Computed values

| formula | symmetry | system | functional | Bader charge of Sb [e] | magnetic moment of Sb [μB] | relaxation volume [Å³] | shortest Sb-Ti distance [Å] | shortest Sb-Al distance [Å] |
|---|---|---|---|---|---|---|---|---|
| Ti2AlN | P63/mmc | Sb on Al's site | DFT-r2SCAN | -1.57 | 0 | 2.8 | 2.83 | 3.09 |